According to G₀W₀@r2SCAN, before the exciton, Ca1 Cl1 F3 Pb1 (P4/nmm) has a calculated G0W0 band gap without excitonic effects of 6.13 eV.